First-principles data

[r²SCAN] InP (F-43m, No. 216), substitutional S on the P site at the P-core 90° Shockley partial, Burgers vector 1/6⟨112⟩, line along ⟨110⟩, glide plane (111), core structure: glide set, with the double-period reconstruction, one defect per 16.7 Å of line: distance from S to its nearest atom (at the core, charge +1) = 2.56 Å, Löwdin charge of S (at the core, charge +1) = -0.26 e, distance of its best site from the core's centre (charge +1) = 4.3 Å, excess Voronoi volume of its best site in the clean core (charge +1) = -5.9 %
[r²SCAN] GaSb (F-43m, No. 216), S substituting for Sb at the Ga core of a 90° Shockley partial, Burgers vector 1/6⟨112⟩, line along ⟨110⟩, glide plane (111), core structure: glide set, with the double-period reconstruction, one defect per 17.3 Å of line: distance from S to its nearest atom (at the core, charge +1) = 2.45 Å, Löwdin charge of S (at the core, charge +1) = -0.10 e, distance of its best site from the core's centre (charge +1) = 4.7 Å, excess Voronoi volume of its best site in the clean core (charge +1) = -3.3 %